HSE06 ΔSCF on r2SCAN+rVV10 geometries gives a Cl atom (bonded to O of the surface) of reacted Cl2 (split into Cl (on Hf) and Cl (on O)) on clean (001) face of HfO2 in the monoclinic phase (coverage 0.95 × 10¹⁴ cm⁻²) (remark: its lab check passed, but had no case like this; the surface is metastable, as it has a lower form; other products may be lower; less sure, as electrons probably drifted into a level that the hole pulls down) a binding energy E_b of the chlorine 2p3/2 level with respect to the vacuum level of the surface without adsorbates (calibrated to one measured line) of 206.67 eV.